| crystal | space group | system | theory | remark | κ_L along the c axis at room temperature [W/(m K)] | experiment |
|---|---|---|---|---|---|---|
| lonsdaleite Si | - | +0.8% strain applied along the [11-20] axis | GGA-PBEsol | doubtful | 82.92 | unstrained Si (Fd-3m): thermal conductivity 150 W/(m K) (bulk) |
| NaInO₂ | R-3m, #166 | +0.5% strain applied along the [0001] axis | GGA-PBEsol | doubtful | 4.482 | - |
| CdI₂ | R-3m, #166 | - | PBE+D3(BJ) | doubtful | 0.468 | - |
| Ge₂Si | I4₁/amd, #141 | (001) in-plane biaxial strain of +3% | GGA-PBEsol | doubtful | 31.79 | - |
| AlBN2 | R3m | +1% uniaxial strain along [0001] | GGA-PBEsol | doubtful | 39.06 | - |
| Ge5Si | P3m1 | - | GGA-PBEsol | doubtful | 29.79 | - |